Simulation summary

crystal	symmetry	system	functional	remark	result
Y-Hf-Ga compound Y2HfGa2	P4/mbm	-	PBEsol	doubtful	mean density of states in a window of roughly ±0.2 eV centred on E_F 0.768 states/eV per atom
Fe-Ni compound Fe2Ni7	P-31m	Ni_Fe⁰ center, 27-atom simulation cell	HSE06	-	mean density of states in a window of roughly ±0.4 eV centred on E_F 0.315 states/eV per atom; DOS spin polarization near E_F -51.63 %; net spin magnetic moment per cell 34.53 Bohr magnetons; highest spin magnetic moment among all atomic sites 3.362 Bohr magnetons